DFT results

Crystal  Space group  System  Functional  Result
trigonal chromium iron gallium carbide (CrFeGaC)  P-3m1, #164  -  r2SCAN  electrons per atom (filled shells, Ga 4p) 2.3; band centre from the Fermi level (filled shells, Ga 4p) -3.71 eV; electrons per atom (filled shells, C 2p) 3.3; band centre from the Fermi level (filled shells, C 2p) -5.13 eV
orthorhombic intermetallic Pr3Sn5  Cmcm, #63  recoil-free γ-ray resonance absorption by tin-119  r2SCAN  mean isomer shift against CaSnO3 or SnO2 2.14 mm/s
RbAmCl6  C2/m  -  r2SCAN+rVV10 shifted to the HSE06 gap  calculated onset above band gap 0.38 eV; onset of direct absorption at 10 per μm 2.09 eV; direct absorption at 589 nm 12 per μm; efficiency of an ideal solar cell 0.5 μm thick by direct absorption 21.1 %
cubic sodium strontium mercury fluoride (Na4SrHg3F12)  Im-3, #204  -  r2SCAN  electron effective mass 0.71 m_e
BiF5  C2/c  -  r2SCAN+rVV10 shifted to the HSE06 gap  refractive index at long wavelengths 1.64; electronic permittivity 2.69; refractive index at 589 nm 1.67; birefringence at long wavelengths 0.098; birefringence at 589 nm 0.108; Abbe number 30
orthorhombic potassium scandium phosphide (K3ScP2)  Ibam, #72  -  r2SCAN + spin-orbit coupling  valence spin splitting 0.00 meV; valence spin splitting coefficient α 0.00 eV Å; conduction spin splitting 0.00 meV; conduction spin splitting coefficient α 0.00 eV Å
cubic intermetallic ZrFe4Pt  F-43m, #216  -  r2SCAN  bulk modulus 172 GPa
rhombohedral intermetallic La2Ni3Ru  R-3m, #166  -  r2SCAN  resistivity times mean free path along worst axis 18.4 ×10⁻¹⁶ Ω m²